DFT results

At the r2SCAN ΔSCF on r2SCAN+rVV10 geometries level, a C atom (bonded to 3 H and Si; one of 2 alike) of intact adsorbed SiMe2(NMe2)2 on pristine Cu2O(111) (surface coverage 0.81 nm⁻²) (remark: its lab check passed, but had no case like this; another termination may be more stable; the surface is metastable, as it has a lower form) shows a C 1s binding energy (referenced to the vacuum level of the adsorbate-free surface, calibrated to one measured line) of 289.71 eV.
According to LAK on r2SCAN+rVV10 geometries, Ge-substituted γ-InSe (R3m, 6.25% Ge on the In site, 1.1×10²¹ cm⁻³) (3D bulk layered phase, charge-neutral ordered dopants, site bonded to 3 Se and 1 In, upper half of its layer along z, undoped r2SCAN+rVV10 cell, 3m dopant site, no spin-orbit) (remark: not checked against measurements; another form is close in energy, and other methods may prefer it; its carriers are neither clearly free nor bound) has a shift of the valence band maximum on doping, referenced to the host atomic cores of -0.039 eV, a fraction of spectral weight preserved at the valence band edge of 99 %, a fraction of the valence band edge state on germanium of 1.2 % and a VB edge exchange splitting (minority spin minus majority spin) of 0.020 eV.